1. PbLu15W7TcO48 (P1): r2SCANh density 9.67 g/cm³
2. NdAgCl4 (P-1): r2SCAN+rVV10 density 4.27 g/cm³, energy above competing phases 57 meV/atom
3. L10 NiCu: DFT (r2SCAN) density 9.32 g/cm³, energy above competing phases 80 meV/atom, cohesive energy 4.19 eV/atom, states at Fermi level 0.92 per eV per atom
4. Hf4Ge2SbTe (Amm2): DFT (r2SCAN) density 10.87 g/cm³, cohesive energy 5.41 eV/atom, states at Fermi level 0.374 per eV per atom